compound & space group & system & experiment & theory & remark & result \\
\hline
Hf$_4$NiRh & #216 & - & - & r2SCAN meta-GGA & - & bulk modulus B$_0$ 152 GPa \\
CaZn$_{11}$ & #141 & (100) surface & - & r2SCAN meta-GGA & - & surface energy σ 1.12 J/m^2 \\
Sr$_{15}$Co$_8$SnNb$_8$O$_{48}$ & #5 & (110) surface, no spin & - & r2SCAN+U & may be polar & surface energy σ 1.74 J/m^2 \\
wurtz-kesterite Cu$_2$ZnSiS$_4$ & - & - & Cu2ZnSiS4 (α): band gap 3.0 eV (approximate value) & HSE06 hybrid DFT & - & computed VBM–CBM gap 3.05 eV \\